transition-state theory on r²SCAN+rVV10 run on methylated amorphous SiO2 (a model of SiOCH), with 2.8 Si-CH3 and 1.4 OH per nm², reaction O-H* + MoOF4 → O-MoF4(OH)*, 1.45 nm² cell, gas at 10 Pa (remark: this method missed its lab check on sticking probabilities; a higher saddle may lie on the way; an unconfirmed saddle; one patch of a glass that a learned potential made; the product can fall back, so it assumes a further step that takes 1 s; the slab may have a lower form; with estimated vibrations) finished: log10 of the net rate per site in s⁻¹, ignoring competing reactions (150 °C) = -9.1, log10 of the net rate per site in s⁻¹, ignoring competing reactions (250 °C) = -10.0, log10 of the net rate per site in s⁻¹, ignoring competing reactions (350 °C) = -10.6, log10 of the net rate per site in s⁻¹, ignoring competing reactions (450 °C) = -11.0